DFT results

L12 PtAu$_{3}$ (111), slab thickness = 4.7 Å
functional: GGA-PBEsol
electron work function: 5.62 eV

CuAu-type NiPt (110), slab thickness = 7.6 Å
functional: GGA-PBEsol
electron work function: 5.39 eV

BaSnPCl (R3m), 2D sheet, 4-layer stack
functional: LAK
remark: doubtful
electron work function: 3.34 eV

MoReS4 (Pmma), sheet, 2 layers
functional: GGA-PBE
electron work function: 4.43 eV

Ru$_{2}$NiCu (11$\bar{2}$0) (R$\bar{3}$m), slab thickness = 6.5 Å
functional: GGA-PBEsol
electron work function: 4.70 eV

elemental bismuth, thin (0001)-oriented layer, with a thickness of about 8 Å
functional: GGA-PBEsol
remark: doubtful
electron work function: 4.22 eV

WMoTe$_{4}$ (Pm), 2D sheet, 2-layer stack
functional: PBE+D3(BJ)
electron work function: 4.40 eV

Ge$_{2}$Sn (10$\bar{1}$1) (P$\bar{3}$m1), H-terminated 3.5 Å slab
functional: GGA-PBE
electron work function: 4.49 eV

TiNiSi2, (100) film, about 8 Å thick (on the ordered crystal's own axes), with Zr for the outermost Ti
functional: GGA-PBE
electron work function: 3.94 eV

TiNiGe (010) (Pnma), slab thickness = 7.5 Å
functional: DFT-LDA
electron work function: 4.67 eV

TiNbGe$_{4}$ (010) (Amm2), slab thickness = 3.7 Å
functional: GGA-PBE
electron work function: 4.51 eV

ZrPtSi$_{2}$ (010) (Pmc2$_{1}$), slab thickness = 20.8 Å
functional: GGA-PBE
electron work function: 3.01 eV

Sr$_{2}$AgAuBi$_{2}$ (11$\bar{2}$0) (P$\bar{6}$m2), slab thickness = 7.4 Å
functional: PBE+D3(BJ)
remark: doubtful
electron work function: 3.89 eV

MoCoNiCu (100) (I$\bar{4}$m2), slab thickness = 3.6 Å
functional: AM05
electron work function: 4.10 eV

Ni$_{2}$TlSe$_{2}$ (101) (I4/mmm), slab thickness = 11.0 Å
functional: GGA-PBE
electron work function: 4.77 eV

Sr2N (R-3m), (11-20) surface, 9.5 Å film
functional: GGA-PBEsol
electron work function: 2.26 eV